Calculated properties

| Crystal | Case | Functional | Remark | Result |
|---|---|---|---|---|
| aqueous H2O2 oxidation of Si(OH)F2-CH2SiH3 at its Si-C bond (cluster model of SiC or SiCO) | 3 extra explicit H2O, [etchant] = 1 M, multistep oxidation pathway | ωB97M-V/SMD//B3LYP-D4 | this method missed its lab check | Gibbs energy of the reactant complex relative to the separated reactants (25 °C) 23.0 kJ/mol; Gibbs energy of the intermediate relative to the separated reactants (adduct, 25 °C) 61.4 kJ/mol; Gibbs energy of the product complex relative to the separated reactants (25 °C) -295.7 kJ/mol |
| In-N bond cleavage of In(OH)F(H2O)-NHIn(OH)2(H2O) by aqueous H2O2 on a path conserving the O-O bond of H2O2, with In(OH)F(H2O)-NHIn(OH)2(H2O) a cluster model of InN | microsolvated by 3 extra waters, 1 mol/L etchant, metal binds the entering ligand first | LC-ωPBE-D3(BJ)/SMD//B3LYP-D4 | this method missed its lab check; includes the metal's uptake of water; the metal may hold too few waters; forms with a further bridge, which can be much lower, were left out | Gibbs energy of the reactant complex relative to the separated reactants (25 °C) -27.8 kJ/mol; Gibbs energy of the first transition state relative to the separated reactants (In-O forms, 25 °C) -15.0 kJ/mol; Gibbs energy of the intermediate relative to the separated reactants (with the bond whole and a new group other than water on the metal, 25 °C) -30.3 kJ/mol; Gibbs energy of the second transition state relative to the separated reactants (In-N breaks and H transfer, 25 °C) 38.1 kJ/mol; Gibbs energy of the product complex relative to the separated reactants (25 °C) -20.4 kJ/mol |
| the aqueous cleavage of the Sn-O bond of Sn(OH)3-OIn(OH)2(H2O) (a cluster model of an oxide of In, Ga, Zn or Sn, such as IGZO or ITO) by F⁻ | 3 further explicit waters, etchant at 1 mol/L, a path on which the metal first binds the new group | PBE0-D3(BJ)/SMD//B3LYP-D4 | this method missed its lab check; includes the metal's uptake of water; the metal may hold too few waters; forms with a further bridge, which can be much lower, were left out | Gibbs energy of the reactant complex relative to the separated reactants (25 °C) -67.7 kJ/mol; Gibbs energy of the first transition state relative to the separated reactants (Sn-F forms, 25 °C) -25.2 kJ/mol; Gibbs energy of the intermediate relative to the separated reactants (with the bond whole and a new group other than water on the metal, 25 °C) -81.4 kJ/mol; Gibbs energy of the product complex relative to the separated reactants (25 °C) -60.5 kJ/mol |
| In(OH)2(H2O)–AsH2 + H2O (aqueous In–As cleavage, InAs cluster model) | hydrolytic cleavage in neat water with 6 additional explicit waters | r2SCAN-D4/SMD//B3LYP-D4 | this method missed its lab check; includes the metal's uptake of water; the metal may hold too few waters | Gibbs energy of the reactant complex relative to the separated reactants (25 °C) -29.7 kJ/mol; Gibbs energy of the first transition state relative to the separated reactants (2 H transfers, 25 °C) 62.0 kJ/mol; Gibbs energy of the intermediate relative to the separated reactants (with the bond whole and no new group other than water on the metal, 25 °C) 12.3 kJ/mol; Gibbs energy of the second transition state relative to the separated reactants (In-As breaks, 25 °C) 20.7 kJ/mol; Gibbs energy of the product complex relative to the separated reactants (25 °C) 14.5 kJ/mol |
| the aqueous cleavage of the Ge-Si bond of GeH(SiH3)2-SiH3 (a cluster model of SiGe) by acid hydrolysis with H3O⁺ | 3 further explicit waters, etchant at 1 mol/L, direct path with no adduct | ωB97M-V/SMD//B3LYP-D4 | this method missed its lab check | Gibbs energy of the reactant complex relative to the separated reactants (25 °C) 36.3 kJ/mol; Gibbs energy of the transition state relative to the separated reactants (Ge-O forms, Ge-Si breaks and 2 H transfers, 25 °C) 208.5 kJ/mol; Gibbs energy of the product complex relative to the separated reactants (25 °C) 45.9 kJ/mol |
| breaking of the Si-O bond in a cluster model of SiO2, Si(OH)2F-OSi(OH)3, on reaction with H3PO4 in the aqueous phase | 4 extra explicit H2O, [etchant] = 1 M, associative pathway | ωB97M-V/SMD//B3LYP-D4 | this method missed its lab check | Gibbs energy of the reactant complex relative to the separated reactants (25 °C) 14.3 kJ/mol; Gibbs energy of the first transition state relative to the separated reactants (Si-O forms and H transfer, 25 °C) 30.9 kJ/mol; Gibbs energy of the first intermediate relative to the separated reactants (adduct, 25 °C) 22.9 kJ/mol; Gibbs energy of the second transition state relative to the separated reactants (H transfer, 25 °C) 61.6 kJ/mol; Gibbs energy of the second intermediate relative to the separated reactants (adduct, 25 °C) 59.0 kJ/mol; Gibbs energy of the third transition state relative to the separated reactants (Si-O breaks, 25 °C) 59.4 kJ/mol |
| Si–N bond-breaking reaction between H2PO4⁻ and a cluster mimicking silicon nitride (Si(NHSiH3)F2-NHSiH3) under aqueous conditions | 3 extra explicit H2O, [etchant] = 1 M, associative pathway | PBE0-D3(BJ)/SMD//B3LYP-D4 | this method missed its lab check | Gibbs energy of the reactant complex relative to the separated reactants (25 °C) 12.6 kJ/mol; Gibbs energy of the first transition state relative to the separated reactants (Si-O forms, 25 °C) 39.1 kJ/mol; Gibbs energy of the first intermediate relative to the separated reactants (adduct, 25 °C) 4.4 kJ/mol; Gibbs energy of the second transition state relative to the separated reactants (2 H transfers, 25 °C) 21.2 kJ/mol; Gibbs energy of the second intermediate relative to the separated reactants (adduct, 25 °C) -3.7 kJ/mol; Gibbs energy of the third transition state relative to the separated reactants (Si-N breaks, 25 °C) 6.0 kJ/mol |
| Si–Ge bond oxidation in SiH(GeH3)(OH)-GeH3 (SiGe cluster model) by aqueous H2SO5 | +3 explicit H2O, [preassociated etchant] = 1 M, stepwise oxidation | ωB97M-V/C-PCM//B3LYP-D4 | this method missed its lab check | Gibbs energy of the reactant complex relative to the separated reactants (25 °C) 16.7 kJ/mol; Gibbs energy of the first transition state relative to the separated reactants (Si-O forms and H transfer, 25 °C) 80.5 kJ/mol; Gibbs energy of the first intermediate relative to the separated reactants (adduct, 25 °C) 61.0 kJ/mol; Gibbs energy of the second transition state relative to the separated reactants (H transfer, 25 °C) 61.7 kJ/mol; Gibbs energy of the second intermediate relative to the separated reactants (adduct, 25 °C) 49.2 kJ/mol; Gibbs energy of the product complex relative to the separated reactants (25 °C) -438.9 kJ/mol |
| reaction of the HF2⁻ anion with Ge(OH)F2–SiH3 (model compound for SiGe) that cleaves the Ge–Si linkage in water | 3 extra explicit H2O, [etchant] = 1 M, associative pathway | LC-ωPBE-D3(BJ)/SMD//B3LYP-D4 | this method missed its lab check | Gibbs energy of the reactant complex relative to the separated reactants (25 °C) 25.4 kJ/mol; Gibbs energy of the first intermediate relative to the separated reactants (adduct, 25 °C) 4.8 kJ/mol; Gibbs energy of the second intermediate relative to the separated reactants (adduct, 25 °C) 46.9 kJ/mol; Gibbs energy of the third transition state relative to the separated reactants (Ge-Si breaks and H transfer, 25 °C) 160.9 kJ/mol; Gibbs energy of the product complex relative to the separated reactants (25 °C) -20.7 kJ/mol |
| Ge–F bond cleavage in Ge(OH)3-F by HF2⁻ in aqueous solution | 3 extra explicit H2O, [etchant] = 1 M, associative pathway | r2SCAN-D4/SMD//B3LYP-D4 | this method missed its lab check | Gibbs energy of the reactant complex relative to the separated reactants (25 °C) -7.4 kJ/mol; Gibbs energy of the first transition state relative to the separated reactants (Ge-F forms and H transfer, 25 °C) 5.1 kJ/mol; Gibbs energy of the intermediate relative to the separated reactants (adduct, 25 °C) -24.4 kJ/mol; Gibbs energy of the second transition state relative to the separated reactants (Ge-F breaks and H transfer, 25 °C) 1.5 kJ/mol; Gibbs energy of the product complex relative to the separated reactants (25 °C) -23.3 kJ/mol |
| the aqueous cleavage of the Si-Si bond of Si(SiH3)2F-SiH3 (a cluster model of silicon) by F⁻ with NH4⁺ | 3 further explicit waters, etchant at 1 mol/L, its parts already together, associative path | ωB97M-V/C-PCM//B3LYP-D4 | this method missed its lab check | Gibbs energy of the reactant complex relative to the separated reactants (25 °C) 10.7 kJ/mol; Gibbs energy of the first transition state relative to the separated reactants (Si-F forms, 25 °C) 52.7 kJ/mol; Gibbs energy of the first intermediate relative to the separated reactants (adduct, 25 °C) 6.9 kJ/mol; Gibbs energy of the second intermediate relative to the separated reactants (with the bond broken and a new group on the center, 25 °C) 67.7 kJ/mol; Gibbs energy of the third transition state relative to the separated reactants (Si-O forms and H transfer, 25 °C) 76.0 kJ/mol; Gibbs energy of the product complex relative to the separated reactants (25 °C) -85.9 kJ/mol |
| the aqueous cleavage of the In-N bond of In(OH)F(H2O)-NHIn(OH)2(H2O) (a cluster model of InN) by H3PO4 | 3 further explicit waters, etchant at 1 mol/L, a path on which the metal first binds the new group | ωB97M-V/C-PCM//B3LYP-D4 | this method missed its lab check; includes the metal's uptake of water; the metal may hold too few waters; forms with a further bridge, which can be much lower, were left out | Gibbs energy of the reactant complex relative to the separated reactants (25 °C) -90.5 kJ/mol; Gibbs energy of the first transition state relative to the separated reactants (In-O forms, 25 °C) -78.5 kJ/mol; Gibbs energy of the intermediate relative to the separated reactants (with the bond whole and a new group other than water on the metal, 25 °C) -115.9 kJ/mol; Gibbs energy of the second transition state relative to the separated reactants (In-N breaks and H transfer, 25 °C) -50.1 kJ/mol; Gibbs energy of the product complex relative to the separated reactants (25 °C) -136.0 kJ/mol |
| the aqueous cleavage of the Si-Ge bond of SiH3-GeH3 (a cluster model of SiGe) by NH2O⁻ | 3 further explicit waters, etchant at 1 mol/L, associative path | PBE0-D3(BJ)/SMD//B3LYP-D4 | this method missed its lab check | Gibbs energy of the reactant complex relative to the separated reactants (25 °C) 28.1 kJ/mol; Gibbs energy of the first transition state relative to the separated reactants (Si-O forms, 25 °C) 33.5 kJ/mol; Gibbs energy of the first intermediate relative to the separated reactants (adduct, 25 °C) 5.9 kJ/mol; Gibbs energy of the second intermediate relative to the separated reactants (with the bond broken and a new group on the center, 25 °C) 18.1 kJ/mol; Gibbs energy of the third transition state relative to the separated reactants (H transfer, 25 °C) 51.7 kJ/mol; Gibbs energy of the product complex relative to the separated reactants (25 °C) -44.1 kJ/mol |
| SiF3-CH2SiH3 Si-C bond oxidation by aqueous H2O2 with F⁻, cluster model of SiC or SiCO | +3 explicit H2O, [preassociated etchant] = 1 M, stepwise oxidation | LC-ωPBE-D3(BJ)/SMD//B3LYP-D4 | this method missed its lab check | Gibbs energy of the reactant complex relative to the separated reactants (25 °C) 28.8 kJ/mol; Gibbs energy of the first intermediate relative to the separated reactants (adduct, 25 °C) -16.0 kJ/mol; Gibbs energy of the second intermediate relative to the separated reactants (adduct, 25 °C) 53.6 kJ/mol; Gibbs energy of the third transition state relative to the separated reactants (C-O forms, Si-C breaks and O-O breaks, 25 °C) 123.0 kJ/mol; Gibbs energy of the product complex relative to the separated reactants (25 °C) -319.6 kJ/mol |
| aqueous-phase reaction of two molecules of HF with the low-k SiCOH model cluster Si(CH3)(OH)2–OSiH3 that breaks the Si–O bond | 3 additional explicit water molecules, 1 M preassociated etchant, associative pathway | LC-ωPBE-D3(BJ)/SMD//B3LYP-D4 | this method missed its lab check | Gibbs energy of the reactant complex relative to the separated reactants (25 °C) 23.9 kJ/mol |
| Ge(SiH3)(OH)F–SiH3 + H2O (aqueous Ge–Si cleavage, SiGe cluster model) | 3 additional explicit water molecules, pure water, associative mechanism | LC-ωPBE-D3(BJ)/SMD//B3LYP-D4 | this method missed its lab check | Gibbs energy of the reactant complex relative to the separated reactants (25 °C) 15.4 kJ/mol; Gibbs energy of the first intermediate relative to the separated reactants (adduct, 25 °C) 63.4 kJ/mol; Gibbs energy of the second transition state relative to the separated reactants (Ge-Si breaks, 25 °C) 168.2 kJ/mol; Gibbs energy of the second intermediate relative to the separated reactants (with the bond broken and a new group on the center, 25 °C) 162.3 kJ/mol; Gibbs energy of the product complex relative to the separated reactants (25 °C) -5.2 kJ/mol |
| OH⁻-driven cleavage of the Si-O linkage of Si(OH)3-OH in water | no extra explicit H2O, [etchant] = 1 M, associative mechanism | r2SCAN-D4/SMD//B3LYP-D4 | this method missed its lab check; with so few waters the separated reactants lie too high, so the etchant seems too reactive | Gibbs energy of the reactant complex relative to the separated reactants (25 °C) -58.3 kJ/mol; Gibbs energy of the first transition state relative to the separated reactants (Si-O forms, 25 °C) -0.6 kJ/mol; Gibbs energy of the intermediate relative to the separated reactants (adduct, 25 °C) -38.9 kJ/mol; Gibbs energy of the second transition state relative to the separated reactants (Si-O breaks, 25 °C) -1.5 kJ/mol; Gibbs energy of the product complex relative to the separated reactants (25 °C) -59.2 kJ/mol |
| acid-hydrolytic rupture of the Si–N linkage of Si(OH)3-NHSiH3 (a molecular model of silicon nitride) by H3O⁺ in aqueous media | 6 extra explicit H2O, [etchant] = 1 M, associative pathway | PBE0-D3(BJ)/SMD//B3LYP-D4 | this method missed its lab check | Gibbs energy of the reactant complex relative to the separated reactants (25 °C) 9.7 kJ/mol; Gibbs energy of the first transition state relative to the separated reactants (Si-O forms, 25 °C) 40.8 kJ/mol; Gibbs energy of the intermediate relative to the separated reactants (adduct, 25 °C) 19.5 kJ/mol; Gibbs energy of the second transition state relative to the separated reactants (Si-N breaks and H transfer, 25 °C) 35.0 kJ/mol; Gibbs energy of the product complex relative to the separated reactants (25 °C) -42.0 kJ/mol |
| oxidation of the Si–Si bond in the silicon cluster model SiF3-SiH2F by HO2⁻ in aqueous solution | 3 extra explicit H2O, [etchant] = 1 M, multistep oxidation pathway | PBE0-D3(BJ)/SMD//B3LYP-D4 | this method missed its lab check | Gibbs energy of the reactant complex relative to the separated reactants (25 °C) 16.3 kJ/mol; Gibbs energy of the first transition state relative to the separated reactants (Si-O forms and 2 H transfers, 25 °C) 16.8 kJ/mol; Gibbs energy of the first intermediate relative to the separated reactants (adduct, 25 °C) -77.6 kJ/mol; Gibbs energy of the second transition state relative to the separated reactants (Si-O forms, Si-O breaks and H transfer, 25 °C) -33.8 kJ/mol; Gibbs energy of the second intermediate relative to the separated reactants (with the bond whole, 25 °C) -64.6 kJ/mol; Gibbs energy of the third transition state relative to the separated reactants (Si-O forms, Si-Si breaks, O-O breaks and H transfer, 25 °C) -46.8 kJ/mol |
| Al-N bond cleavage of Al(NH2)2(NH3)-NHAl(NH2)2(NH3) by aqueous H2O2 on a path conserving the O-O bond of H2O2, with Al(NH2)2(NH3)-NHAl(NH2)2(NH3) a cluster model of AlN | microsolvated by 3 extra waters, 1 mol/L etchant, metal binds the entering ligand first | PBE0-D3(BJ)/SMD//B3LYP-D4 | this method missed its lab check; includes the metal's uptake of water; the metal may hold too few waters; forms with a further bridge, which can be much lower, were left out | Gibbs energy of the reactant complex relative to the separated reactants (25 °C) -214.4 kJ/mol; Gibbs energy of the first transition state relative to the separated reactants (Al-O forms, 25 °C) -174.8 kJ/mol; Gibbs energy of the intermediate relative to the separated reactants (with the bond whole and a new group other than water on the metal, 25 °C) -219.7 kJ/mol; Gibbs energy of the second transition state relative to the separated reactants (Al-N breaks, 25 °C) -176.3 kJ/mol; Gibbs energy of the product complex relative to the separated reactants (25 °C) -223.1 kJ/mol |
| aqueous acid attack by H3O⁺ on cluster-modeled SiGe (Ge(SiH3)3-SiH3) with hydrolytic Ge-Si bond rupture | dissociative reaction path, 1 M etchant, 3 added explicit waters | PBE0-D3(BJ)/SMD//B3LYP-D4 | this method missed its lab check | Gibbs energy of the reactant complex relative to the separated reactants (25 °C) 30.1 kJ/mol; Gibbs energy of the first transition state relative to the separated reactants (Ge-Si breaks and 2 H transfers, 25 °C) 206.4 kJ/mol; Gibbs energy of the intermediate relative to the separated reactants (with the bond broken and nothing in its place, 25 °C) 174.2 kJ/mol; Gibbs energy of the second transition state relative to the separated reactants (Ge-O forms, 25 °C) 195.7 kJ/mol; Gibbs energy of the product complex relative to the separated reactants (25 °C) 71.2 kJ/mol |
| the aqueous cleavage of the Ge-Ge bond of GeH2(GeH3)-GeH3 (a cluster model of germanium) by HF | 4 further explicit waters, etchant at 1 mol/L, direct path with no adduct | LC-ωPBE-D3(BJ)/SMD//B3LYP-D4 | this method missed its lab check | Gibbs energy of the reactant complex relative to the separated reactants (25 °C) 25.8 kJ/mol; Gibbs energy of the product complex relative to the separated reactants (25 °C) 39.6 kJ/mol |
| Si-Si bond rupture of SiH(OH)-Si under attack by HF2⁻ (with NH4⁺) in aqueous solution, on an edge of a ten-atom cage of silicon with H caps, as on a (100) face (cluster model) | 3 additional explicit water molecules, 1 M preassociated etchant, associative pathway | LC-ωPBE-D3(BJ)/SMD//B3LYP-D4 | this method missed its lab check | Gibbs energy of the reactant complex relative to the separated reactants (25 °C) 18.7 kJ/mol; Gibbs energy of the first transition state relative to the separated reactants (Si-F forms and 2 H transfers, 25 °C) 52.6 kJ/mol; Gibbs energy of the first intermediate relative to the separated reactants (adduct, 25 °C) 47.8 kJ/mol; Gibbs energy of the second transition state relative to the separated reactants (Si-Si breaks, 25 °C) 86.1 kJ/mol; Gibbs energy of the second intermediate relative to the separated reactants (with the bond broken and a new group on the center, 25 °C) 71.6 kJ/mol; Gibbs energy of the third transition state relative to the separated reactants (2 H transfers, 25 °C) 72.3 kJ/mol |
| the aqueous cleavage of the Si-N bond of Si(OH)3-NH2 (a cluster model of silicon nitride) by H2SO4 | 3 further explicit waters, etchant at 1 mol/L, its parts already together, associative path | PBE0-D3(BJ)/SMD//B3LYP-D4 | this method missed its lab check | Gibbs energy of the reactant complex relative to the separated reactants (25 °C) -28.7 kJ/mol |
| reaction of the HF2⁻ anion with Si(OSiH3)F2–OSiH3 (model compound for SiO2) that cleaves the Si–O linkage in water | 6 extra explicit H2O, [etchant] = 1 M, associative pathway | r2SCAN-D4/SMD//B3LYP-D4 | this method missed its lab check | Gibbs energy of the reactant complex relative to the separated reactants (25 °C) 25.3 kJ/mol; Gibbs energy of the first transition state relative to the separated reactants (Si-F forms, 25 °C) 28.7 kJ/mol; Gibbs energy of the first intermediate relative to the separated reactants (adduct, 25 °C) 1.7 kJ/mol; Gibbs energy of the second transition state relative to the separated reactants (Si-F forms and H transfer, 25 °C) 29.4 kJ/mol; Gibbs energy of the second intermediate relative to the separated reactants (adduct, 25 °C) -5.2 kJ/mol; Gibbs energy of the third intermediate relative to the separated reactants (adduct, 25 °C) -5.6 kJ/mol |
| hydrolytic cleavage of Si-O in SiH3-OH facilitated by H3PO4, in water | 3 extra explicit H2O, [etchant] = 1 M, associative pathway | ωB97M-V/SMD//B3LYP-D4 | this method missed its lab check | Gibbs energy of the reactant complex relative to the separated reactants (25 °C) 17.9 kJ/mol; Gibbs energy of the intermediate relative to the separated reactants (adduct, 25 °C) 57.1 kJ/mol; Gibbs energy of the product complex relative to the separated reactants (25 °C) 20.0 kJ/mol |
| the aqueous cleavage of the Si-N bond of Si(OH)3-NHSi(NH2)3 (a cluster model of silicon nitride) by water | 3 further explicit waters, in pure water, associative path | LC-ωPBE-D3(BJ)/SMD//B3LYP-D4 | this method missed its lab check | Gibbs energy of the reactant complex relative to the separated reactants (25 °C) 1.2 kJ/mol; Gibbs energy of the first transition state relative to the separated reactants (Si-O forms and H transfer, 25 °C) 64.2 kJ/mol; Gibbs energy of the first intermediate relative to the separated reactants (adduct, 25 °C) 38.8 kJ/mol; Gibbs energy of the second transition state relative to the separated reactants (H transfer, 25 °C) 71.6 kJ/mol; Gibbs energy of the second intermediate relative to the separated reactants (adduct, 25 °C) 21.4 kJ/mol; Gibbs energy of the third transition state relative to the separated reactants (Si-N breaks, 25 °C) 25.8 kJ/mol |
| aqueous cleavage of the Ge-O bond of Ge(GeH3)3-OH (a cluster model of germanium) by OH⁻ | 3 extra explicit H2O, [etchant] = 1 M, associative pathway | LC-ωPBE-D3(BJ)/SMD//B3LYP-D4 | this method missed its lab check | Gibbs energy of the reactant complex relative to the separated reactants (25 °C) 15.4 kJ/mol; Gibbs energy of the intermediate relative to the separated reactants (adduct, 25 °C) 38.1 kJ/mol; Gibbs energy of the second transition state relative to the separated reactants (Ge-O breaks and H transfer, 25 °C) 37.7 kJ/mol; Gibbs energy of the product complex relative to the separated reactants (25 °C) 13.8 kJ/mol |
| hydrolytic cleavage of the silicon–oxygen bond of the low-k organosilicate model compound Si(CH3)2(OH)-OH by H3O⁺ in aqueous acid | 3 extra explicit H2O, [etchant] = 1 M, associative pathway | LC-ωPBE-D3(BJ)/SMD//B3LYP-D4 | this method missed its lab check; probably too high, as the hydronium must stay beside the bond | Gibbs energy of the reactant complex relative to the separated reactants (25 °C) 31.6 kJ/mol; Gibbs energy of the intermediate relative to the separated reactants (adduct, 25 °C) 80.4 kJ/mol; Gibbs energy of the product complex relative to the separated reactants (25 °C) 30.8 kJ/mol |
| the aqueous oxidation of the Si-Si bond of Si(OH)3-SiH2BH3⁻ (a cluster model of boron-doped silicon) by peracetic acid | 3 further explicit waters, etchant at 1 mol/L, multistep oxidation | PBE0-D3(BJ)/SMD//B3LYP-D4 | this method missed its lab check | Gibbs energy of the reactant complex relative to the separated reactants (25 °C) 11.3 kJ/mol; Gibbs energy of the first transition state relative to the separated reactants (Si-O forms, 25 °C) 86.4 kJ/mol; Gibbs energy of the first intermediate relative to the separated reactants (adduct, 25 °C) 77.0 kJ/mol; Gibbs energy of the second intermediate relative to the separated reactants (adduct, 25 °C) 57.8 kJ/mol; Gibbs energy of the third transition state relative to the separated reactants (Si-O forms, Si-Si breaks, O-O breaks and 2 H transfers, 25 °C) 68.4 kJ/mol; Gibbs energy of the product complex relative to the separated reactants (25 °C) -520.2 kJ/mol |
| reaction of the HF2⁻ anion with Hf(OH)3–OHf(OH)3 (model compound for HfO2) that cleaves the Hf–O linkage in water | microsolvated by 4 extra waters, 1 mol/L etchant, metal binds the entering ligand first | PBE0-D3(BJ)/SMD//B3LYP-D4 | this method missed its lab check; includes the metal's uptake of water; the metal may hold too few waters; forms with a further bridge, which can be much lower, were left out | Gibbs energy of the reactant complex relative to the separated reactants (25 °C) -91.6 kJ/mol; Gibbs energy of the first transition state relative to the separated reactants (Hf-F forms, 25 °C) -49.7 kJ/mol; Gibbs energy of the first intermediate relative to the separated reactants (with the bond whole and a new group other than water on the metal, 25 °C) -122.6 kJ/mol; Gibbs energy of the second transition state relative to the separated reactants (Hf-F forms, 25 °C) -81.9 kJ/mol; Gibbs energy of the second intermediate relative to the separated reactants (with the bond whole and a new group other than water on the metal, 25 °C) -150.3 kJ/mol; Gibbs energy of the third transition state relative to the separated reactants (Hf-O breaks, 25 °C) -95.7 kJ/mol |
| aqueous cleavage of the Si-N bond of Si(OSiH3)(NH2)2-NHSiH3 (a cluster model of silicon oxynitride) by HO2⁻ (keeping its O-O bond) | 3 extra explicit H2O, [etchant] = 1 M, associative pathway | PBE0-D3(BJ)/SMD//B3LYP-D4 | this method missed its lab check | Gibbs energy of the reactant complex relative to the separated reactants (25 °C) 8.5 kJ/mol; Gibbs energy of the first transition state relative to the separated reactants (Si-O forms, 25 °C) 36.6 kJ/mol; Gibbs energy of the first intermediate relative to the separated reactants (adduct, 25 °C) 11.9 kJ/mol; Gibbs energy of the second intermediate relative to the separated reactants (adduct, 25 °C) 40.6 kJ/mol; Gibbs energy of the third transition state relative to the separated reactants (Si-N breaks, 25 °C) 45.5 kJ/mol; Gibbs energy of the product complex relative to the separated reactants (25 °C) -1.5 kJ/mol |